{"formula": "brannerite-type MgV2O6", "sg": "C2/m", "case": "Mg on V's site", "xc": "r²SCAN with HSE06 band edges", "number of unpaired electrons in the -3 charge state": 0.00}
{"formula": "GaAlN2", "sg": "Pmc21", "case": "Ga vacancy", "xc": "r²SCAN with HSE06 band edges", "number of unpaired electrons in the -2 charge state": 1, "number of unpaired electrons in the -3 charge state": 0.00}
{"formula": "SmSeO3Cl", "sg": "Pnma", "case": "N substitutional on O, crystallographic site 8d, x/a = 0.14, y/b = 0.58, z/c = 0.07", "xc": "r²SCAN with HSE06 band edges", "number of unpaired electrons in the +3 charge state": 0.00, "number of unpaired electrons in the +2 charge state": 1, "number of unpaired electrons in the +1 charge state": 0.00, "number of unpaired electrons in the 0 charge state": 1, "number of unpaired electrons in the -1 charge state": 0.00}
{"formula": "double perovskite TiMgLa2O6", "case": "Al substitutional on Ti", "xc": "r²SCAN with HSE06 band edges", "number of unpaired electrons in the +1 charge state": 0.00, "number of unpaired electrons in the 0 charge state": 1, "number of unpaired electrons in the -1 charge state": 0.00}
{"formula": "WMg3O6", "sg": "R-3", "case": "F substitutional on O, frac. coords [0.02, 0.2, 0.4], Wyckoff symbol 18f", "xc": "r²SCAN with HSE06 band edges", "remark": "further charges may be stable", "number of unpaired electrons in the +1 charge state": 0.00, "number of unpaired electrons in the 0 charge state": 1}
{"formula": "Sr2TbAlSe5", "sg": "Cmc21", "case": "Mg on Al's site", "xc": "r²SCAN+rVV10 with HSE06 band edges", "number of unpaired electrons in the +1 charge state": 0.00, "number of unpaired electrons in the 0 charge state": 1, "number of unpaired electrons in the -1 charge state": 0.00}
{"formula": "wurtzite ZnO", "sg": "P63mc", "case": "Mn substitutional on Zn", "xc": "r²SCAN with HSE06 band edges", "number of unpaired electrons in the +3 charge state": 2, "number of unpaired electrons in the +2 charge state": 3, "number of unpaired electrons in the +1 charge state": 4, "number of unpaired electrons in the 0 charge state": 5}
{"formula": "MgZn7Se8", "sg": "F-43m", "case": "Ce on Zn's site, site 4b at 0.5 0.5 0.5", "xc": "r²SCAN with HSE06 band edges", "remark": "further charges may be stable", "number of unpaired electrons in the +1 charge state": 1}
{"formula": "RbPaS3", "sg": "Pm-3m", "case": "interstitial Rb", "xc": "r²SCAN+rVV10 with HSE06 band edges", "remark": "further charges may be stable", "number of unpaired electrons in the +1 charge state": 0.00, "number of unpaired electrons in the 0 charge state": 1}
{"formula": "SnSr3As4", "sg": "Pnma", "case": "Si substitutional on As, crystallographic site 8d, x/a = 0.13, y/b = 0.53, z/c = 0.96", "xc": "r²SCAN+rVV10 with HSE06 band edges", "number of unpaired electrons in the +1 charge state": 0.00, "number of unpaired electrons in the 0 charge state": 1, "number of unpaired electrons in the -1 charge state": 0.00}
{"formula": "zinc-blende InAs", "sg": "F-43m", "case": "Cr on In's site", "xc": "r²SCAN+rVV10 with HSE06 band edges", "number of unpaired electrons in the +1 charge state": 2, "number of unpaired electrons in the 0 charge state": 3}
{"formula": "AlScO3 perovskite", "case": "Cr substitutional on Sc", "xc": "r²SCAN with HSE06 band edges", "number of unpaired electrons in the +3 charge state": 0.00, "number of unpaired electrons in the +2 charge state": 1, "number of unpaired electrons in the +1 charge state": 2, "number of unpaired electrons in the 0 charge state": 3, "number of unpaired electrons in the -1 charge state": 4, "number of unpaired electrons in the -2 charge state": 5}
{"formula": "3R-MoS2", "sg": "R3m", "case": "interstitial H", "xc": "r²SCAN+rVV10 with HSE06 band edges", "number of unpaired electrons in the +1 charge state": 0.00, "number of unpaired electrons in the 0 charge state": 1, "number of unpaired electrons in the -1 charge state": 0.00}
{"formula": "Ta2Pt3Se8", "sg": "Pbam", "case": "V on Ta's site", "xc": "r²SCAN with HSE06 band edges", "number of unpaired electrons in the 0 charge state": 0.00, "number of unpaired electrons in the -1 charge state": 1}
{"formula": "stannite Cu2HgGeS4", "sg": "I-42m", "case": "Cu on Hg's site", "xc": "r²SCAN with HSE06 band edges", "number of unpaired electrons in the 0 charge state": 1, "number of unpaired electrons in the -1 charge state": 0.00}
{"formula": "Cu2MoSe4", "sg": "P-42m", "case": "F on Se's site", "xc": "r²SCAN+rVV10 with HSE06 band edges", "remark": "further charges may be stable", "number of unpaired electrons in the +1 charge state": 0.00, "number of unpaired electrons in the 0 charge state": 1}
{"formula": "α-Al2O3", "sg": "R-3c", "case": "Ru on Al's site", "xc": "r²SCAN with HSE06 band edges", "remark": "further charges may be stable", "number of unpaired electrons in the +2 charge state": 3, "number of unpaired electrons in the +1 charge state": 2, "number of unpaired electrons in the 0 charge state": 1, "number of unpaired electrons in the -1 charge state": 0.00, "number of unpaired electrons in the -3 charge state": 0.00}
{"formula": "CaFe2O4-type La2BaO4", "case": "Ba-on-La antisite, 4c lattice site at (0.08, 0.25, 0.39) in reduced coordinates", "xc": "r²SCAN with HSE06 band edges", "number of unpaired electrons in the +1 charge state": 0.00, "number of unpaired electrons in the 0 charge state": 1, "number of unpaired electrons in the -1 charge state": 0.00}
{"formula": "YPS4", "sg": "I41/acd", "case": "Cr substitutional on Y, site 8a: 0 0.25 0.38", "xc": "r²SCAN with HSE06 band edges", "remark": "further charges may be stable", "number of unpaired electrons in the 0 charge state": 3, "number of unpaired electrons in the -1 charge state": 4, "number of unpaired electrons in the -3 charge state": 4}
{"formula": "ZnInGaO4", "sg": "Cmcm", "case": "Mn on Zn's site", "xc": "r²SCAN with HSE06 band edges", "number of unpaired electrons in the +3 charge state": 2, "number of unpaired electrons in the +2 charge state": 3, "number of unpaired electrons in the +1 charge state": 4, "number of unpaired electrons in the 0 charge state": 5}
{"formula": "ordered W0.5Mo0.5Se2", "sg": "Cmm2", "case": "Se-on-W antisite", "xc": "r²SCAN+rVV10 with HSE06 band edges", "remark": "further charges may be stable", "number of unpaired electrons in the 0 charge state": 0.00, "number of unpaired electrons in the -1 charge state": 1, "number of unpaired electrons in the -2 charge state": 0.00}
{"formula": "Ca2Ge7O16", "sg": "P-4b2", "case": "Ge vacancy, site 2d at 0 0.5 0.5", "xc": "r²SCAN with HSE06 band edges", "remark": "further charges may be stable", "number of unpaired electrons in the +2 charge state": 0.00, "number of unpaired electrons in the +1 charge state": 1, "number of unpaired electrons in the 0 charge state": 0.00, "number of unpaired electrons in the -2 charge state": 0.00, "number of unpaired electrons in the -4 charge state": 0.00}
{"formula": "InAsSe3", "sg": "C2/m", "case": "Se-on-As antisite", "xc": "r²SCAN+rVV10 with HSE06 band edges", "remark": "further charges may be stable", "number of unpaired electrons in the 0 charge state": 1, "number of unpaired electrons in the -1 charge state": 0.00}
{"formula": "h-BN", "sg": "P63/mmc", "case": "S substitutional on N", "xc": "r²SCAN+rVV10 with HSE06 band edges", "remark": "The perfect crystal gains by a distortion that a defect or a carrier set off in another calculation, so it is probably unstable at 0 K, and these numbers are for the undistorted form", "number of unpaired electrons in the +1 charge state": 0.00, "number of unpaired electrons in the 0 charge state": 1, "number of unpaired electrons in the -1 charge state": 0.00}
{"formula": "Cu2O3", "sg": "Fdd2", "case": "O interstitial", "xc": "r²SCAN with HSE06 band edges", "number of unpaired electrons in the +1 charge state": 1, "number of unpaired electrons in the 0 charge state": 0.00}
{"formula": "ordered GeSe0.5S0.5", "sg": "P21/m", "case": "Ge vacancy, reduced coordinates (0.11, 0.25, 0.37), position 2e", "xc": "r²SCAN+rVV10 with HSE06 band edges", "number of unpaired electrons in the 0 charge state": 0.00, "number of unpaired electrons in the -1 charge state": 1, "number of unpaired electrons in the -2 charge state": 0.00}
{"formula": "SiSe2", "sg": "I4/mcm", "case": "Al substitutional on Si", "xc": "r²SCAN+rVV10 with HSE06 band edges", "number of unpaired electrons in the 0 charge state": 1, "number of unpaired electrons in the -1 charge state": 0.00}
{"formula": "Al3BC3", "sg": "P63cm", "case": "Co substitutional on Al, 6c lattice site at (0.35, 0, 0.89) in reduced coordinates", "xc": "r²SCAN with HSE06 band edges", "number of unpaired electrons in the -1 charge state": 3, "number of unpaired electrons in the -2 charge state": 2}
{"formula": "MoW2Se2S4", "sg": "P-6m2", "case": "N substitutional on S, 2h site at (1/3, 2/3, 0.41)", "xc": "r²SCAN+rVV10 with HSE06 band edges", "number of unpaired electrons in the 0 charge state": 1, "number of unpaired electrons in the -1 charge state": 0.00}
{"formula": "RuC4O4", "sg": "Ibam", "case": "N on O's site, site 8j at 0.09 0.4 0", "xc": "r²SCAN+rVV10 with HSE06 band edges", "remark": "further charges may be stable", "number of unpaired electrons in the 0 charge state": 1, "number of unpaired electrons in the -1 charge state": 0.00}
{"formula": "Al2Mg2Se5", "sg": "P-3m1", "case": "F substitutional on Se, 2d position, fractional coordinates 1/3, 2/3, 0.81", "xc": "r²SCAN+rVV10 with HSE06 band edges", "number of unpaired electrons in the +1 charge state": 0.00, "number of unpaired electrons in the 0 charge state": 1, "number of unpaired electrons in the -1 charge state": 0.00}
{"formula": "LN-type SnZnO3", "case": "Al substitutional on Sn", "xc": "r²SCAN with HSE06 band edges", "number of unpaired electrons in the +1 charge state": 0.00, "number of unpaired electrons in the 0 charge state": 1, "number of unpaired electrons in the -1 charge state": 0.00}